Simulation summary

## CaPdSb (calcium palladium antimonide) [#62]
r²SCAN results
modulus of rigidity (G): 35 GPa
elastic modulus: 91 GPa

## Nb-Ga-Sn compound Nb5Ga2Sn [#69]
r²SCAN results
modulus of rigidity (G): 81 GPa
elastic modulus: 209 GPa

## distorted infinite-layer CaFeO2
r2SCAN+U results
modulus of rigidity (G): 48 GPa
elastic modulus: 126 GPa

## Li-Pd-Al compound Li2PdAl [#216]
r²SCAN results
modulus of rigidity (G): 33 GPa
elastic modulus: 85 GPa

## YTaGe (yttrium tantalum germanide) [#129]
r²SCAN results
modulus of rigidity (G): 62 GPa
elastic modulus: 158 GPa

## HfNb5C6 (hafnium niobium carbide) [#12]
r²SCAN results
modulus of rigidity (G): 211 GPa
elastic modulus: 513 GPa

## Cd2SeS [P3m1]
r2SCAN+rVV10 results
modulus of rigidity (G): 15 GPa
elastic modulus: 41 GPa

## Pt7Ag3 [Amm2]
r²SCAN results
modulus of rigidity (G): 57 GPa
elastic modulus: 155 GPa

## MnPdGe (manganese palladium germanide) [#189]
r²SCAN results
modulus of rigidity (G): 36 GPa
elastic modulus: 98 GPa

## Cu-Ag compound Cu4Ag [#87]
r²SCAN results
modulus of rigidity (G): 41 GPa
elastic modulus: 112 GPa

## Nb-In compound Nb5In2 [#12]
r²SCAN results
modulus of rigidity (G): 54 GPa
elastic modulus: 145 GPa

## Gd-Ga compound GdGa [#63]
r²SCAN results
modulus of rigidity (G): 41 GPa
elastic modulus: 101 GPa

## defect chalcopyrite HgGa2S4 [#82]
r2SCAN+rVV10 results
modulus of rigidity (G): 23 GPa
elastic modulus: 60 GPa

## Sm2Te3 (samarium telluride) [#62]
r2SCAN+rVV10 results
modulus of rigidity (G): 30 GPa
elastic modulus: 76 GPa

## Sc2InC (scandium indium carbide) [#194]
GGA-PBEsol results
modulus of rigidity (G): 57 GPa
elastic modulus: 141 GPa

## BaMg6Ag4 [P-6m2]
r²SCAN results
modulus of rigidity (G): 12 GPa
elastic modulus: 33 GPa